With r²SCAN+rVV10 on rev-vdW-DF2 geometries, we obtain for an ordered monolayer of the phosphonic acid C18H39O3P (R-PO(OH)2 → RPO3H* + ½ H2, R = octadecyl) on clean Cu(100) single-crystal surface (4.51 × 10¹⁴ molecules/cm², 2 per cell) (remark: not checked against measurements) a reaction energy per molecule (from the uncoated surface and the gas, negative if favourable) of -3.55 eV and a work function of the uncoated surface of 4.65 eV.

Calculations on substitutional Be in elemental silicon-I (spin-polarized, total moment 1 μB at charge state -1 and 0 μB at charge state -2) with HISS (remark: this method missed its lab check) yield a transition level above valence band (-1/-2) of 0.59 eV and a transition level below conduction band (-1/-2) of 0.83 eV.